Calculated properties

We ran LDA on r²SCAN+rVV10 geometries on an MFM capacitor at V = 0 (film: Pca21 HfO2 (001), both electrodes: W (110)) (8 cation planes thick, bcc W strained to fit the film, abrupt single-domain model, polarization counted from cubic fluorite, with 1 O added for each outermost cation at its top interface, polarized away from the top interface) (remark: not checked against measurements) and found that its shift of the top interface's electron barrier from the stoichiometric interface's is 0.22 eV.
When an O atom (bonded to 4 Zn; 2.80 Å from the defect) at an O vacancy holding one H (charge +1; as H on metal; the missing O was bonded to 1 In and 3 Zn; nearest metals Zn at 1.8 Å, Zn at 2.0 Å, In at 2.4 Å, Zn at 2.5 Å and Zn at 3.0 Å) in non-crystalline In-Zn oxide of metal composition In:Zn = 1:3 is calculated with LAK on r²SCAN geometries (remark: such values missed their lab check; a learned potential made the glass; the sign means little, as η is near 1), the quadrupole coupling C_Q of ¹⁷O is 1.33 MHz.
We ran LAK on r²SCAN geometries on an In atom (bonded to 6 O at 2.08 to 2.39 Å) in non-crystalline In-Ga oxide of metal composition In:Ga = 1:2 (defect-free, quenched sample 3) (remark: such values missed their lab check, which had only other elements; a learned potential made the glass) and found that its quadrupole coupling C_Q of ¹¹⁵In is -119 MHz.
We ran optB88-vdW//rev-vdW-DF2 on the reaction SiH4* → SiH3* + H* on Si-terminated Mo3Si(110) precovered with 6.7 I per nm² (1.35 nm² cell) (remark: the same calculation in rev-vdW-DF2 missed its lab check on clean surfaces' barriers; the layer rearranges into a higher form than its reference, and a lower one may exist; it binds differently on the clean surface) and found that its energy of the transition state less that on the clean surface, both relative to the gas is 1.85 eV.
When a P-substituted Si dangling-bond center (two C and one N back-bond neighbors) near the interface of nitrided SiO2 with the (11-20) face of 4H-SiC (0.7 Å into the 4H-SiC from interface 1) is calculated with HISS (remark: one site in one model; the same calculation in HSE06 missed its lab check), the transition level above valence band of 4H-SiC (+1/0) is 0.89 eV.
When the reaction HCOOH* → HCO* + OH* on Ru(0001) precovered with 2.9 tmm per nm² (1.02 nm² cell, tmm: trimethylenemethane) is calculated with harmonic transition-state theory on optB88-vdW//rev-vdW-DF2 (remark: the same calculation in rev-vdW-DF2 missed its lab check on clean surfaces' barriers; any barrier to entering the layer is left out), the log10 of the reaction probability per collision from the gas (300 °C, if the layer doesn't block it) is -1.9.
When the N_O–Va_O center in B1 MgO (charge +2, spin 1/2, about C2 symmetry, nucleus: O with 6 Mg at 2.09 to 2.12 Å, 3.03 Å from the atom with the most spin, mean of 2 alike) is calculated with PBEsol on HSE06 geometries, the isotropic ¹⁷O hyperfine coupling a is -1.49 MHz, the axial ¹⁷O hyperfine coupling b (A∥ = a + 2b) is -3.82 MHz, the quadrupole coupling eQVzz/h of ¹⁷O is -0.29 MHz and the net spin on the atom (in its Voronoi cell) is 0.022 electrons.
When polar orthorhombic (Pca21) HfO2 with Se on 6.25% of the anion sites (stress-free, Hf32O60Se4 cell) is calculated with r²SCAN+rVV10 (remark: not checked against measurements), the mean optical permittivity is 5.31.
We ran DFT (r2SCAN) on an O atom (bonded to 1 Ga and 2 Zn; 3.35 Å from the defect) at interstitial H (charge -1; as H on metal; nearest metals Zn at 1.6 Å, Ga at 1.8 Å, Zn at 2.9 Å, Ga at 3.0 Å and Ga at 3.3 Å) in amorphous phase of In-Ga-Zn-O with 1:1:2 cation stoichiometry (remark: not checked against measurements; a learned potential made the glass; usually not the lowest form at this charge; includes a lasting rearrangement of the glass; without the cell's charged background, about 0.2 eV higher per unit of positive charge; with the core hole its sign may differ) and found that its initial-state O 1s binding-energy shift (relative to its element's mean in the defect-free film) is -0.18 eV and its initial-state O 1s binding-energy shift (relative to the same atom without the defect) is 0.17 eV.
We ran HSE06 on r²SCAN geometries on an O atom (bonded to 1 In, 2 Ga and 1 Zn; 2.45 Å from the defect) at interstitial H (charge -1; as H on metal; nearest metals Ga at 1.7 Å, In at 2.1 Å, In at 2.1 Å, In at 2.9 Å and Ga at 3.2 Å) in amorphous phase of In-Ga-Zn-O with 3:2:1 cation stoichiometry (remark: such values missed their lab check; a learned potential made the glass; usually not the lowest form at this charge) and found that its quadrupole coupling C_Q of ¹⁷O is 2.57 MHz.
When the Ga_Hf–Sr_Hf center in HfZrO4 in Pc (polar orthorhombic phase, Hf and Zr in alternate (001) planes, charge -3, atom: Sr with 8 O at 2.34 to 3.10 Å, part of the defect) is calculated with r²SCAN ΔSCF (remark: such values missed their lab check, which had only other elements), the core-level Sr 3d binding-energy shift (relative to Sr on Hf's site at charge -2) is 0.16 eV, the initial-state part of the Sr 3d shift (relative to Sr on Hf's site at charge -2) is 0.16 eV and the final-state (screening) part of the Sr 3d shift (relative to Sr on Hf's site at charge -2) is 0.00 eV.
When the etch reaction of GeH(GeH3)(OH)-GeH3 with N(CH3)4⁺/OH⁻ (germanium cluster model, Ge-Ge bond breaking, aqueous) (3 further explicit waters, etchant at 1 mol/L, its parts already together, associative path) is calculated with ωB97M-V/C-PCM//B3LYP-D4 (remark: this method missed its lab check; the vibrations don't confirm a saddle), the Gibbs energy of the second transition state relative to the separated reactants (Ge-Ge breaks, 25 °C) is 53.2 kJ/mol.